First-principles data

crystal  space group  case  method  remark  energy per atom referenced to the Imma atomic arrangement [meV/atom]
MgSnO2  Imma  Imm2 order  r2SCAN meta-GGA  -  0.000
monoclinic MoTiN  #14  -  DFT (PBE)  doubtful: it includes the strain energy of another functional's geometry  -4.418